Computed values

compound  case  functional  remark  adsorption energy before reaction (negative if bound) [eV]  reaction energy (from the separated reactants to the separated products) [eV]  reaction energy (from the separated reactants to the adsorbed products, before desorption) [eV]  desorption energy of the gaseous product [eV]
hydrogen-terminated Si(001)-2×1 surface with SB steps in the non-rebonded configuration  reaction BH3(g) + H* → BH2* + H2(g) (exchange with a surface group; the two bonds swap partners) at a surface Si atom at a step's edge, A = 4.73 nm² per surface cell  HSE06-D3(BJ)//r2SCAN+rVV10  not checked against measurements  -0.90  -0.06  -0.11  0.05